When La6SnSb5 (lanthanum tin antimonide) (C2/m) is calculated with r²SCAN+rVV10, the DOS(EF) is 0.53 per eV per atom.

We ran r2SCAN on V4MoS8 (vanadium molybdenum sulfide) (P6_3/mmc) and found that its DOS(EF) is 0.068 per eV per atom.

We ran r2SCAN on NiB (P212121) and found that its DOS(EF) is 0.42 per eV per atom.

When the Sr-Mg-Pd compound SrMg11Pd (C2/m) is calculated with r2SCAN, the DOS(EF) is 0.54 per eV per atom.